| compound | space group | system | method | remark | result | observed |
|---|---|---|---|---|---|---|
| TaNbS3Se | P3m1 | neutral Nb vacancy, 24-atom cell, from the pure elements | PET-OMAD-S (machine-learned potential) | doubtful: it includes the strain energy of another functional's geometry | formation energy E_f 5.88 eV | - |
| monoclinic ordered Ge0.4Si0.6 | C2/m | Bi on the Ge site (Bi_Ge) (next to 4 Ge), 1 in every 12 substituted | MACE-MPA-0 (machine-learned potential) | - | substitutional energy 1.21 eV | - |
| IrBi2 | P21/c | (010) surface, 3.4 Å film | PET-OMat-S (machine-learned potential) | - | specific surface energy 0.64 J/m^2 | - |
| zinc-blende aluminum antimonide(110) slab | - | 17.5 Å thin film | GGA-PBEsol | - | specific surface energy 0.63 J/m^2 | - |
| Pb2SnGeCl8 | Pm | - | GGA-PBE | - | volume 30.3 Å^3/atom | - |
| tetragonal platinum(II) sulfide(101) slab | P42/mmc | 15.3 Å thin film | GGA-PBEsol | - | calculated lowest direct band-gap energy E_dir 0.252 eV | bulk PtS (P42/mmc): band gap = 0.64 eV (thermal gap) |
| orthorhombic titanium orthosilicate(100) slab | Pmn21 | 8.4 Å thin film | GGA-PBEsol | - | specific surface energy 1.51 J/m^2 | - |
| orthorhombic HfZr2TiO8 | Cmmm | neutral Ti antisite on the Zr site (Ti_Zr), cell size N_atoms = 24 | GGA-PBEsol | - | mean radial shift ⟨Δr⟩ of the defect's first neighbours (negative if inward) -0.085 Å; maximum change in position of a host atom 0.162 Å | - |
| SnGe2S5Se | - | sheet | GGA-PBE | doubtful: the cell and its end members may not have kept one structure | mixing energy relative to isostructural Sn3S5Se and Ge3S5Se sheets 11.80 meV per atom | - |
| hexagonal RhCo | P-6m2 | - | PET-OMat-S (machine-learned potential) | - | formation energy 0.04 eV/atom | - |
| rhombohedral MgSc | R-3m | neutral interstitial Mg (Mg_i), cell size N_atoms = 32 | GGA-PBE | - | electronic density of states near the Fermi level (within about 0.4 eV) 1.003 states/eV per atom | - |
| tetragonal hafnium oxide | - | - | HSE06 | - | calculated energy band gap 6.30 eV | HfO2 (phase not stated): band gap = 6.0 eV (gate dielectric) |